DFT results

When the (111) surface of CrMnCo4GaSn (P4/mmm) is calculated with r²SCAN, the electron work function is 4.20 eV.

We ran r²SCAN on the (101) surface of Os2TiAl (P4/mmm) and found that its electron work function is 4.50 eV.

We ran r²SCAN on the (301) surface of monoclinic TaTi<sub>2</sub>Sc<sub>7</sub>N<sub>10</sub> (#10) and found that its electron work function is 2.27 eV.

When the (211) surface of orthorhombic OsThSb<sub>3</sub> (#57) is calculated with r²SCAN, the electron work function is 4.10 eV.